DFT results

compound & symmetry & method & result \\
\hline
Mn3TeO6 & R-3 & r²SCAN+U & rms displacement at 298 K (Mn, c) 0.082 Å; rms displacement at 298 K (Mn, perpendicular to c) 0.079 Å; rms displacement at 298 K (Te, c) 0.061 Å; rms displacement at 298 K (Te, perpendicular to c) 0.060 Å; rms displacement at 298 K (O, c) 0.086 Å; rms displacement at 298 K (O, perpendicular to c) 0.086 Å \\
OsO3F2 & P21/c & r²SCAN+rVV10 & rms displacement at 298 K (Os, a) 0.109 Å; rms displacement at 298 K (Os, b) 0.098 Å; rms displacement at 298 K (Os, c) 0.107 Å; rms displacement at 298 K (O, a) 0.144 Å; rms displacement at 298 K (O, b) 0.128 Å; rms displacement at 298 K (O, c) 0.138 Å \\
Sr6Ga2RuO12 & C2/m & DFT (r2SCAN) & rms displacement at 298 K (Ru, a) 0.054 Å; rms displacement at 298 K (Ru, b) 0.055 Å; rms displacement at 298 K (Ru, c) 0.063 Å; rms displacement at 298 K (O, a) 0.093 Å; rms displacement at 298 K (O, b) 0.093 Å; rms displacement at 298 K (O, c) 0.087 Å \\
Gd2Si2O7 & P41212 & DFT (r2SCAN) & rms displacement at 298 K (Gd, c) 0.067 Å; rms displacement at 298 K (Gd, perpendicular to c) 0.065 Å; rms displacement at 298 K (Si, c) 0.066 Å; rms displacement at 298 K (Si, perpendicular to c) 0.062 Å; rms displacement at 298 K (O, c) 0.086 Å; rms displacement at 298 K (O, perpendicular to c) 0.084 Å \\
PbBAsO5 & P31 & DFT (r2SCAN) & rms displacement at 298 K (Pb, c) 0.099 Å; rms displacement at 298 K (Pb, perpendicular to c) 0.109 Å; rms displacement at 298 K (B, c) 0.075 Å; rms displacement at 298 K (B, perpendicular to c) 0.086 Å; rms displacement at 298 K (As, c) 0.070 Å; rms displacement at 298 K (As, perpendicular to c) 0.084 Å \\
Na2HfCl6 & R-3 & r²SCAN+rVV10 & rms displacement at 298 K (Na, c) 0.266 Å; rms displacement at 298 K (Na, perpendicular to c) 0.148 Å; rms displacement at 298 K (Hf, c) 0.144 Å; rms displacement at 298 K (Hf, perpendicular to c) 0.125 Å; rms displacement at 298 K (Cl, c) 0.166 Å; rms displacement at 298 K (Cl, perpendicular to c) 0.160 Å \\
Ag2NiCr3Se8 & R-3m & DFT (r2SCAN) & rms displacement at 298 K (Ag, c) 0.112 Å; rms displacement at 298 K (Ag, perpendicular to c) 0.120 Å; rms displacement at 298 K (Ni, c) 0.094 Å; rms displacement at 298 K (Ni, perpendicular to c) 0.092 Å; rms displacement at 298 K (Cr, c) 0.101 Å; rms displacement at 298 K (Cr, perpendicular to c) 0.098 Å \\
Li2PO2N & Cmc21 & DFT (r2SCAN) & rms displacement at 298 K (O, a) 0.077 Å; rms displacement at 298 K (O, b) 0.081 Å; rms displacement at 298 K (O, c) 0.085 Å; rms displacement at 298 K (N, a) 0.093 Å; rms displacement at 298 K (N, b) 0.067 Å; rms displacement at 298 K (N, c) 0.059 Å \\
AcSI & R-3m & r²SCAN+rVV10 & rms displacement at 298 K (Ac, c) 0.119 Å; rms displacement at 298 K (Ac, perpendicular to c) 0.098 Å; rms displacement at 298 K (S, c) 0.122 Å; rms displacement at 298 K (S, perpendicular to c) 0.102 Å; rms displacement at 298 K (I, c) 0.123 Å; rms displacement at 298 K (I, perpendicular to c) 0.135 Å \\
Ca2CrSbO6 & P21/m & r²SCAN+U & rms displacement at 298 K (Ca, a) 0.080 Å; rms displacement at 298 K (Ca, b) 0.079 Å; rms displacement at 298 K (Ca, c) 0.076 Å; rms displacement at 298 K (Cr, a) 0.056 Å; rms displacement at 298 K (Cr, b) 0.055 Å; rms displacement at 298 K (Cr, c) 0.056 Å \\
Na3WO4Cl & P4/nmm & DFT (r2SCAN) & rms displacement at 298 K (Cl, c) 0.099 Å; rms displacement at 298 K (Cl, perpendicular to c) 0.131 Å \\
ZrFeP & Pnma & DFT (r2SCAN) & rms displacement at 298 K (Zr, a) 0.059 Å; rms displacement at 298 K (Zr, b) 0.059 Å; rms displacement at 298 K (Zr, c) 0.058 Å; rms displacement at 298 K (Fe, a) 0.067 Å; rms displacement at 298 K (Fe, b) 0.086 Å; rms displacement at 298 K (Fe, c) 0.066 Å \\
Sr4SeS3 & C2/m & r²SCAN+rVV10 & rms displacement at 298 K (Sr, a) 0.091 Å; rms displacement at 298 K (Sr, b) 0.090 Å; rms displacement at 298 K (Sr, c) 0.092 Å; rms displacement at 298 K (Se, a) 0.091 Å; rms displacement at 298 K (Se, b) 0.091 Å; rms displacement at 298 K (Se, c) 0.090 Å \\
MoPt2-type VPt2 & Immm & DFT (r2SCAN) & rms displacement at 298 K (V, a) 0.068 Å; rms displacement at 298 K (V, b) 0.059 Å; rms displacement at 298 K (V, c) 0.068 Å; rms displacement at 298 K (Pt, a) 0.057 Å; rms displacement at 298 K (Pt, b) 0.061 Å; rms displacement at 298 K (Pt, c) 0.058 Å \\
low-temperature covellite (CuS) & - & DFT (r2SCAN) & rms displacement at 298 K (Cu, a) 0.130 Å; rms displacement at 298 K (Cu, b) 0.129 Å; rms displacement at 298 K (Cu, c) 0.163 Å; rms displacement at 298 K (S, a) 0.114 Å; rms displacement at 298 K (S, b) 0.113 Å; rms displacement at 298 K (S, c) 0.091 Å \\
Mg2SiO4 & Cmc21 & DFT (r2SCAN) & rms displacement at 298 K (Mg, a) 0.064 Å; rms displacement at 298 K (Mg, b) 0.069 Å; rms displacement at 298 K (Mg, c) 0.090 Å; rms displacement at 298 K (Si, a) 0.060 Å; rms displacement at 298 K (Si, b) 0.057 Å; rms displacement at 298 K (Si, c) 0.052 Å \\
Nb2Co2AlBi & I-42d & DFT (r2SCAN) & rms displacement at 298 K (Nb, c) 0.060 Å; rms displacement at 298 K (Nb, perpendicular to c) 0.061 Å; rms displacement at 298 K (Co, c) 0.063 Å; rms displacement at 298 K (Co, perpendicular to c) 0.062 Å; rms displacement at 298 K (Al, c) 0.067 Å; rms displacement at 298 K (Al, perpendicular to c) 0.072 Å \\
Sr2PbZrO6 & P21/c & DFT (r2SCAN) & rms displacement at 298 K (Zr, a) 0.060 Å; rms displacement at 298 K (Zr, b) 0.060 Å; rms displacement at 298 K (Zr, c) 0.060 Å; rms displacement at 298 K (O, a) 0.090 Å; rms displacement at 298 K (O, b) 0.093 Å; rms displacement at 298 K (O, c) 0.092 Å \\
CoPd2Te2 & Ibam & DFT (r2SCAN) & rms displacement at 298 K (Te, a) 0.082 Å; rms displacement at 298 K (Te, b) 0.081 Å; rms displacement at 298 K (Te, c) 0.082 Å \\
Ba6PtRu2O12Cl2 & P-3m1 & DFT (r2SCAN) & rms displacement at 298 K (O, c) 0.115 Å; rms displacement at 298 K (O, perpendicular to c) 0.108 Å; rms displacement at 298 K (Cl, c) 0.106 Å; rms displacement at 298 K (Cl, perpendicular to c) 0.191 Å \\
C2H3K2O5P & P21/c & r²SCAN+rVV10 & rms displacement at 298 K (C, a) 0.114 Å; rms displacement at 298 K (C, b) 0.117 Å; rms displacement at 298 K (C, c) 0.124 Å; rms displacement at 298 K (P, a) 0.103 Å; rms displacement at 298 K (P, b) 0.109 Å; rms displacement at 298 K (P, c) 0.121 Å \\
BaSrZn2O2Se2 & P3m1 & DFT (r2SCAN) & rms displacement at 298 K (O, c) 0.098 Å; rms displacement at 298 K (O, perpendicular to c) 0.106 Å; rms displacement at 298 K (Se, c) 0.100 Å; rms displacement at 298 K (Se, perpendicular to c) 0.094 Å \\
Co3Ga2Ge & Cmmm & DFT (r2SCAN) & rms displacement at 298 K (Co, a) 0.078 Å; rms displacement at 298 K (Co, b) 0.078 Å; rms displacement at 298 K (Co, c) 0.078 Å; rms displacement at 298 K (Ga, a) 0.068 Å; rms displacement at 298 K (Ga, b) 0.070 Å; rms displacement at 298 K (Ga, c) 0.070 Å \\
Sr2MnS3 & Pnma & DFT (r2SCAN) & rms displacement at 298 K (Sr, a) 0.103 Å; rms displacement at 298 K (Sr, b) 0.092 Å; rms displacement at 298 K (Sr, c) 0.104 Å; rms displacement at 298 K (Mn, a) 0.095 Å; rms displacement at 298 K (Mn, b) 0.094 Å; rms displacement at 298 K (Mn, c) 0.101 Å \\
BaSrAuN & Cmcm & r²SCAN+rVV10 & rms displacement at 298 K (Au, a) 0.179 Å; rms displacement at 298 K (Au, b) 0.127 Å; rms displacement at 298 K (Au, c) 0.144 Å; rms displacement at 298 K (N, a) 0.107 Å; rms displacement at 298 K (N, b) 0.120 Å; rms displacement at 298 K (N, c) 0.108 Å \\
MgGe(PO4)2 & C2/m & DFT (r2SCAN) & rms displacement at 298 K (P, a) 0.057 Å; rms displacement at 298 K (P, b) 0.054 Å; rms displacement at 298 K (P, c) 0.062 Å; rms displacement at 298 K (O, a) 0.075 Å; rms displacement at 298 K (O, b) 0.074 Å; rms displacement at 298 K (O, c) 0.075 Å \\
ZnMnTeO6 & P-31c & r²SCAN+U & rms displacement at 298 K (O, c) 0.076 Å; rms displacement at 298 K (O, perpendicular to c) 0.071 Å \\
MgB4O7 & Cmcm & DFT (r2SCAN) & rms displacement at 298 K (O, a) 0.060 Å; rms displacement at 298 K (O, b) 0.060 Å; rms displacement at 298 K (O, c) 0.058 Å \\
RbLiSO4 & P21/c & DFT (r2SCAN) & rms displacement at 298 K (S, a) 0.110 Å; rms displacement at 298 K (S, b) 0.111 Å; rms displacement at 298 K (S, c) 0.110 Å; rms displacement at 298 K (O, a) 0.145 Å; rms displacement at 298 K (O, b) 0.162 Å; rms displacement at 298 K (O, c) 0.160 Å \\
MgAs2Te4 & R-3m & r²SCAN+rVV10 & rms displacement at 298 K (Mg, c) 0.125 Å; rms displacement at 298 K (Mg, perpendicular to c) 0.115 Å; rms displacement at 298 K (As, c) 0.134 Å; rms displacement at 298 K (As, perpendicular to c) 0.123 Å; rms displacement at 298 K (Te, c) 0.116 Å; rms displacement at 298 K (Te, perpendicular to c) 0.100 Å \\
C8H8N2Na2O14U & P-1 & r²SCAN+U & rms displacement at 298 K (C, a) 0.120 Å; rms displacement at 298 K (C, b) 0.117 Å; rms displacement at 298 K (C, c) 0.114 Å; rms displacement at 298 K (O, a) 0.156 Å; rms displacement at 298 K (O, b) 0.158 Å; rms displacement at 298 K (O, c) 0.151 Å \\
AgGeSbO5 & C2/c & DFT (r2SCAN) & rms displacement at 298 K (Sb, a) 0.064 Å; rms displacement at 298 K (Sb, b) 0.062 Å; rms displacement at 298 K (Sb, c) 0.058 Å; rms displacement at 298 K (O, a) 0.089 Å; rms displacement at 298 K (O, b) 0.088 Å; rms displacement at 298 K (O, c) 0.094 Å \\